According to DFT (LDA), MoSeTe (No. 186) has a calculated smallest valence-to-conduction band gap at the same k-point of 1.222 eV.
According to DFT-HSE06, the (100) surface plane of MgC₂ (magnesium acetylide) (No. 136) (film thickness 11.8 Å) has a calculated smallest valence-to-conduction band gap at the same k-point of 3.931 eV.